{"formula": "bare Rh(111)", "case": "surface Rh atom (bonded to H and 9 Rh; level with the adsorbate-free surface's top heavy atom; one of 3 alike) beside reacted HCl (split into Cl (on Rh) and H (on Rh)), coverage 1.01 per nm²", "xc": "r2SCAN on r2SCAN+rVV10 geometries", "remark": "other products may be lower", "net Bader charge of the rhodium atom in the ground state [e]": 0.00, "Bader charge of Rh with the core hole (hole charge included) [e]": -0.12, "peak-to-peak variation of the initial-state rhodium 3d5/2 shift among like atoms [eV]": 0.11}